Calculations on the gas-phase EI fragmentation pathway TiCl₄(NH₃) + e⁻ → TiCl₃(NH₃) + Cl⁺ + 2e⁻ with r²SCAN-D4//ωB97X-D3(BJ) (remark: not checked against measurements) yield a thermochemical threshold energy at 0 K of 16.67 eV.
With r²SCAN-D4//ωB97X-D3(BJ), we obtain for the gas-phase dissociative ionization e⁻ + GeH(OMe)3 → Ge(OMe)3 + H⁺ + 2 e⁻ (remark: not checked against measurements) a thermochemical threshold energy at 0 K of 16.88 eV.
Calculations on the formation of [CH₃]⁻ and rearranged [CH₃CHN]⁺ from NiPr(g) by an electron-impact ion-pair process (parent molecule: isopropylnitrene) with PBE0-D3(BJ)//ωB97X-D3(BJ) (remark: not checked against measurements) yield a thermochemical threshold energy at 0 K of 7.56 eV.
Calculations on the gas-phase dissociative ionization e⁻ + GaMe3(AsH3) → GaMe2(AsH3) + CH3⁺ + 2 e⁻ with CCSD(T)//ωB97X-D3(BJ) (remark: not checked against measurements) yield a thermochemical threshold energy at 0 K of 13.09 eV.
Calculations on the capture of a free electron by vapor-phase SnF(NH₂) with dissociation to SnF⁻ + NH₂ with CCSD(T)//ωB97X-D3(BJ) (remark: not checked against measurements) yield a thermochemical threshold energy at 0 K of 2.25 eV.
With B2GP-PLYP-D3(BJ)//ωB97X-D3(BJ), we obtain for the gas-phase dissociative electron attachment e⁻ + Si(nPr)(OMe)2 → Si(nPr)(OMe) + OCH3⁻ (remark: not checked against measurements) a thermochemical threshold energy at 0 K of 1.91 eV.
Calculations on the gas-phase dissociative ionization e⁻ + InMe3(SMe2) → InMe3 + Me2S⁺ + 2 e⁻ with r²SCAN-D4//ωB97X-D3(BJ) (remark: not checked against measurements) yield a thermochemical threshold energy at 0 K of 8.96 eV.
With CCSD(T)//ωB97X-D3(BJ), we obtain for the gas-phase dissociative electron attachment e⁻ + ZrCl2(OEt) → ZrCl(OEt)⁻ + Cl (remark: not checked against measurements) a thermochemical threshold energy at 0 K of 4.24 eV.
Calculations on the gas-phase dissociative electron attachment e⁻ + NiF(dmap) → Ni(dmap) + F⁻ (dmap: 1-dimethylamino-2-propoxo) with PBE0-D3(BJ)//ωB97X-D3(BJ) (remark: not checked against measurements) yield a thermochemical threshold energy at 0 K of 2.05 eV.
With r²SCAN-D4//ωB97X-D3(BJ), we obtain for the electron-induced heterolytic cleavage RuClBr₂ → RuClBr⁺ + Br⁻ in the gas phase (remark: not checked against measurements) a thermochemical threshold energy at 0 K of 8.26 eV.
Calculations on the gas-phase dissociative electron attachment e⁻ + Zr(NH2)(NMe2) → Zr(NH2)⁻ + NMe2 with ωB97M-V//ωB97X-D3(BJ) (remark: not checked against measurements; a ground state's spin is unsure; spin-contaminated) yield a thermochemical threshold energy at 0 K of 3.28 eV.
Calculations on the electron-induced heterolytic cleavage ZnH(NH₂) → Zn(NH₂)⁺ + H⁻ in the gas phase with ωB97M-V//ωB97X-D3(BJ) (remark: not checked against measurements) yield a thermochemical threshold energy at 0 K of 10.72 eV.